DFT results

compound	symmetry	case	functional	remark	result
Ta	P6_3/mmc	-	rev-vdW-DF2	-	electronic density of states near the Fermi level (within about 0.4 eV) 0.751 states/eV per atom
ZrCo2Si2	I4/mmm	Au on the Si site, 1 in every 10 substituted	HSE06 hybrid DFT	-	electronic density of states near the Fermi level (within about 0.4 eV) 0.325 states/eV per atom
Cu7Au	Fm-3m	neutral Au-on-Cu antisite (next to 12 Cu), 32 atoms per supercell	HSE06 hybrid DFT	doubtful	electronic density of states near the Fermi level (within about 0.4 eV) 0.232 states/eV per atom
Ni2Mg5Ba	C2/m	-	SCAN+rVV10	-	electronic density of states near the Fermi level (within about 0.4 eV) 0.582 states/eV per atom
WAs2	C2/m	Sn substituting for W, 25% Sn	r2SCAN+rVV10	-	electronic density of states near the Fermi level (within about 0.4 eV) 0.366 states/eV per atom
Mo4NbTa2Ti	R-3m	neutral Ti-on-Ta antisite, 32 atoms per supercell	DFT (PBEsol)	-	electronic density of states near the Fermi level (within about 0.4 eV) 1.025 states/eV per atom
CaLa3Rh4Sn8	Cm	-	DFT (PBEsol)	-	electronic density of states near the Fermi level (within about 0.4 eV) 0.433 states/eV per atom; highest zone-center phonon frequency of the computed cell 188.8 1/cm; energy relative to the composition-weighted average of CaRhSn2 and LaRhSn2 in their Cmcm forms -0.249 meV/atom
W3TaS2Se6	Pmm2	-	rVV10	-	electronic density of states near the Fermi level (within about 0.4 eV) 0.351 states/eV per atom
In7AsSb6	R3m	neutral missing Sb atom (site 4 of 6), 42 atoms per supercell	HSE06 hybrid DFT	-	electronic density of states near the Fermi level (within about 0.4 eV) 0.091 states/eV per atom
Mo2Si3C5	Cm	neutral Si-on-Mo antisite, 30 atoms per supercell	HSE06 hybrid DFT	-	electronic density of states near the Fermi level (within about 0.4 eV) 0.121 states/eV per atom
Sr2Sc2Bi2S	I4/mmm	-	DFT (PBEsol)	-	electronic density of states near the Fermi level (within about 0.4 eV) 0.953 states/eV per atom
MoP2	Cmc21	As substituting for P (5-fold site), 6.25% As	r2SCAN meta-GGA	-	electronic density of states near the Fermi level (within about 0.4 eV) 0.167 states/eV per atom